Computed values

According to DFT-r2SCAN, O vacancy near the amorphous Al2O3/amorphous InGaZnO4 interface (distance to interface 1 = 3.8 Å, in a-InGaZnO4, Ga coordination number 3) (remark: one site in one model; one charge is only metastable; the glass itself may hold the carrier; a nearby site is lower; a lower state of another sort isn't counted; not converged with the cell's size; a lower structure may be missing; the same calculation in HSE06 missed its lab check) has a transition level above valence band of amorphous InGaZnO4 (+2/0) of 1.99 eV.